Calculated properties

DFT-HSE06 gives CdTlF3 (R-3c, #167) a magnetic moment per atom of 0.00 Bohr magnetons per atom.
DFT-r2SCAN gives ZrFe5Pt4 (P4/m) a magnetic moment per atom of 1.56 Bohr magnetons per atom.